r2SCAN run on zircon-type TmAsO4 finished: E_f = -2.7 eV/atom
HSE06 run on 2H delafossite copper aluminum dioxide finished: theoretical direct band gap = 3.94 eV, theoretical density = 5.11 g/cm³, energy above the convex hull of competing phases = -35 meV per atom [observed: CuAlO2 (rhombohedral, R-3m): density = 5.104 g/cm³ (X-ray)]